First-principles data

Calculations on Al-terminated θ-CuAl2(110) under a thin melt-quenched Ta layer (layer of 26 atoms per nm², mean of 2 samples, cut with its top layer 1.35 Å above the next (Al) layer, termination variant 1, 163 Å² surface cell) with DFT (r2SCAN) (remark: a learned potential made the layer) yield a mean Al-Ta bond length at the interface with the substrate, added-atom bonds only of 2.84 Å and a mean Cu-Ta bond length at the interface with the substrate, added-atom bonds only of 3.08 Å.